Computed values

L10 FeNi [P4/mmm]
functional: PBE
lowest optical phonon at the zone centre (negative if imaginary): 209.5 cm⁻¹

Ge3Si5 [Amm2]
functional: SevenNet-0 (machine-learned potential)
lowest optical phonon at the zone centre (negative if imaginary): 95.09 cm⁻¹

YHf2Nb [Pmm2]
functional: PET-OMat-S (machine-learned potential)
lowest optical phonon at the zone centre (negative if imaginary): -38.34 cm⁻¹

thorium(IV) oxide [Fm-3m], +1% biaxial strain parallel to (001)
functional: r2SCAN
lowest optical phonon at the zone centre (negative if imaginary): 257.3 cm⁻¹
mean electronic relative permittivity: 4.503
long-wavelength refractive index (mean over directions): 2.122
birefringence (extraordinary less ordinary index): -0.017
experiment: unstrained ThO2 (Fm-3m): electronic permittivity 4.3 (square of refractive index above lattice frequencies), refractive index 2.1113 (at 589 nm)

zirconium disulphide, atomically thin sheet
functional: PET-OMat-S (machine-learned potential)
lowest optical phonon at the zone centre (negative if imaginary): 128.7 cm⁻¹

In2AlP2As [Cm], [010] axis strained by +2%, remaining dimensions unchanged
functional: PBEsol
lowest optical phonon at the zone centre (negative if imaginary): 60.80 cm⁻¹

gallium mononitride, +2.4% biaxial strain parallel to (10-10)
functional: GFN1-xTB (tight binding)
lowest optical phonon at the zone centre (negative if imaginary): 98.44 cm⁻¹

rock-salt aluminium nitride, uniaxially strained by +1% along [111]
functional: MEAM (force field)
lowest optical phonon at the zone centre (negative if imaginary): 427.0 cm⁻¹

RuVO4 [Cmmm]
functional: SevenNet-l3i5 (machine-learned potential)
lowest optical phonon at the zone centre (negative if imaginary): 102.1 cm⁻¹

strontium digallide [P6/mmm], uniaxially strained by -4.5% along [1-100]
functional: PBEsol
lowest optical phonon at the zone centre (negative if imaginary): 66.30 cm⁻¹

Na2Ta2P3Cl3 [Amm2]
functional: PET-OMat-S (machine-learned potential)
lowest optical phonon at the zone centre (negative if imaginary): -90.09 cm⁻¹

half-Heusler TiNiSi
functional: PBE
lowest optical phonon at the zone centre (negative if imaginary): 292.7 cm⁻¹

iridium(IV) selenide [P-3m1], +1.2% biaxial strain parallel to (0001)
functional: PBE+D3(BJ)
lowest optical phonon at the zone centre (negative if imaginary): 150.3 cm⁻¹

KRbSn2O3 [R-3m]
functional: LDA
lowest optical phonon at the zone centre (negative if imaginary): -95.34 cm⁻¹

PtIrCu2 [R3m]
functional: SevenNet-l3i5 (machine-learned potential)
lowest optical phonon at the zone centre (negative if imaginary): 59.73 cm⁻¹

scandium trichloride [R-3], +3% biaxial strain parallel to (0001)
functional: r2SCAN+rVV10
lowest optical phonon at the zone centre (negative if imaginary): 79.93 cm⁻¹

Bi2TiCoO6 [Fm-3m]
functional: SevenNet-l3i5 (machine-learned potential)
lowest optical phonon at the zone centre (negative if imaginary): -281.1 cm⁻¹

ScInN2 [P4/mmm], [001] axis strained by +3%, remaining dimensions unchanged
functional: SevenNet-0 (machine-learned potential)
lowest optical phonon at the zone centre (negative if imaginary): 151.2 cm⁻¹

C11b niobium disilicide
functional: PET-MAD-S 1.6 (machine-learned potential)
lowest optical phonon at the zone centre (negative if imaginary): 272.0 cm⁻¹

ZrW2 [Fd-3m], -1.2% biaxial strain parallel to (001)
functional: PW91
lowest optical phonon at the zone centre (negative if imaginary): 132.6 cm⁻¹

caesium hexafluorohafnate [Fm-3m], at 5 GPa
functional: PBEsol
lowest optical phonon at the zone centre (negative if imaginary): 83.47 cm⁻¹
mean electronic relative permittivity: 2.429
long-wavelength refractive index (mean over directions): 1.559
birefringence (extraordinary less ordinary index): 0.000

Ba2CaTi3O9 [P-3m1]
functional: MACE-MPA-0+D3(BJ) (machine-learned potential)
lowest optical phonon at the zone centre (negative if imaginary): -144.2 cm⁻¹

rhombohedral KNbO3 [R3m], +0.8% biaxial strain in the (0001) plane
functional: PET-OMAD-S (machine-learned potential)
lowest optical phonon at the zone centre (negative if imaginary): 167.4 cm⁻¹

HfZr2TiSe8 [I-42m]
functional: PBEsol+U
lowest optical phonon at the zone centre (negative if imaginary): -31.01 cm⁻¹